Calculated properties

Formula & Symmetry & Case & Functional & Result \\
\hline
tetragonal V5Cr3 & P4/mmm & - & r2SCAN & D(E) averaged from about 0.2 eV below to about 0.2 eV above E_F 1.181 states/eV per atom \\
hexagonal ScInAl & P-6m2 & (11-20) face, 11.6-Å-thick slab & r2SCAN+D3(BJ) & D(E) averaged from about 0.2 eV below to about 0.2 eV above E_F 0.519 states/eV per atom \\
rhombohedral Fe3Ga2 & R-3m & - & r2SCAN & D(E) averaged from about 0.2 eV below to about 0.2 eV above E_F 0.493 states/eV per atom; electron spin polarization in an energy window around E_F -31.75 %; max. atomic spin moment m_s 2.421 Bohr magnetons \\
AuCuIn4 & P4/mmm & (101) surface, 3.7 Å film & EV93 & D(E) averaged from about 0.2 eV below to about 0.2 eV above E_F 0.459 states/eV per atom \\
tetragonal Ta4CoSi & P4/mcc & (101) face, 7.7-Å-thick slab & PBEsol & D(E) averaged from about 0.2 eV below to about 0.2 eV above E_F 0.964 states/eV per atom \\
tetragonal Sc3Co2Zn & P4/mmm & - & r2SCAN & D(E) averaged from about 0.2 eV below to about 0.2 eV above E_F 0.493 states/eV per atom \\
Ni2Cu2Al3 & R3m & (11-20) surface, 4.0 Å film & r2SCAN+rVV10 & D(E) averaged from about 0.2 eV below to about 0.2 eV above E_F 0.834 states/eV per atom \\
tetragonal Y2ScZn & P4mm & (110) face, 12.1-Å-thick slab & r2SCAN+SOC & D(E) averaged from about 0.2 eV below to about 0.2 eV above E_F 1.393 states/eV per atom \\
tetragonal Cr2Rh3 & I4/mmm & - & r2SCAN & D(E) averaged from about 0.2 eV below to about 0.2 eV above E_F 0.905 states/eV per atom \\
tetragonal Nb8Pt & I4/mmm & - & PBEsol & D(E) averaged from about 0.2 eV below to about 0.2 eV above E_F 0.811 states/eV per atom; Hill shear modulus 60.87 GPa; isotropic Young's modulus in the Voigt–Reuss–Hill (VRH) scheme 165.8 GPa; c11 302.1 GPa; c12 156.1 GPa; c13 151.7 GPa \\
orthorhombic CaNiAl & Pbcm & (010) face, 7.5-Å-thick slab & r2SCAN & D(E) averaged from about 0.2 eV below to about 0.2 eV above E_F 0.440 states/eV per atom \\
Au4Ag3In2 & - & (001)-oriented film, ca. 8 Å thick, in the ordered crystal's own setting, outermost Ag sites occupied by Ni & HSE06 & D(E) averaged from about 0.2 eV below to about 0.2 eV above E_F 0.339 states/eV per atom \\
tetragonal Zr4RhGe & I422 & - & r2SCAN & D(E) averaged from about 0.2 eV below to about 0.2 eV above E_F 0.919 states/eV per atom \\
tetragonal Zr2NbAg & P4/mmm & (110) face, 4.8-Å-thick slab & r2SCAN & D(E) averaged from about 0.2 eV below to about 0.2 eV above E_F 1.190 states/eV per atom \\
Ti5CN4 & I4/mmm & (110) surface, 8.4 Å film & HSE06 & D(E) averaged from about 0.2 eV below to about 0.2 eV above E_F 0.284 states/eV per atom \\
rhombohedral Ca4La & R-3m & (11-20) face, 5.7-Å-thick slab & r2SCAN+SOC & D(E) averaged from about 0.2 eV below to about 0.2 eV above E_F 1.386 states/eV per atom \\